First-principles data

CrO(PO4) (space group Pnma, #62) by r2SCAN+rVV10 -> volume 11.5 Å³ per atom
ScHf5 (space group P-62m, #189), (30-32) face by r2SCAN meta-GGA -> surface energy 2.12 J/m²
Ta3C2O (space group C2/m, #12) by r2SCAN meta-GGA -> density 14.24 g/cm³, energy above competing phases 227 meV/atom, cohesive energy 8.03 eV/atom, states at Fermi level 0.28 per eV per atom
Y5BiTe4 (space group Immm) by r2SCAN+rVV10 -> shear modulus 29 GPa, Young's modulus 77 GPa
BiZr2O2 (space group I4/mmm) by r2SCAN meta-GGA -> formation energy -2.37 eV per atom
iron cobaltite (Co2FeO4) (space group Imma, #74) by r2SCAN+U -> theoretical band gap 1.38 eV
CsHg2I5 (space group P2_1/m, #11) by DD-RSH-CAM with spin-orbit coupling -> theoretical excess of the least direct gap over the band gap by DD-RSH-CAM 0.00 eV
Pb3CrO6 (space group Cmc2_1, #36) by r2SCAN+U -> volume 17.3 Å³ per atom